Computed values

Formula & Case & Theory & Remark & Segregation energy at the most stable site, relative to a substitutional site in bulk Ru (negative = favorable segregation) [eV] \\
\hline
Cu impurity at the (10$\bar{1}$1) symmetric tilt boundary with [1$\bar{2}$10] tilt axis in hexagonal close-packed Ru & one solute atom per 0.66 nm² & DFT (r2SCAN) & this method missed its lab check & -0.54 \\